First-principles data

[r²SCAN+rVV10] monoclinic (P21/c) Hf0.75Zr0.25O2 with Al on 6.25% of the cation sites and compensating vacancies on 1.56% of the O sites, stress-free, one quasi-random Hf23Zr7Al2O63 cell: effective coordination of Al atoms = 5.2, mean bond distance of Al to its bonded neighbours = 1.923 Å, effective coordination of Hf atoms = 6.6, mean bond distance of Hf to its bonded neighbours = 2.120 Å, effective coordination of Zr atoms = 6.5, mean bond distance of Zr to its bonded neighbours = 2.124 Å
[optB88-vdW//rev-vdW-DF2] CH3CH(CH3)OH* dissociating into CH3CH(CH2)OH* and H* on Mo (110) precovered with 1.1 methylbenzene per square nanometre, surface cell area 1.75 nm² (remark: the same calculation in rev-vdW-DF2 missed its lab check on clean surfaces' barriers; any barrier to entering the layer is left out): energy of the activated complex relative to the reactant in the gas phase = -0.16 eV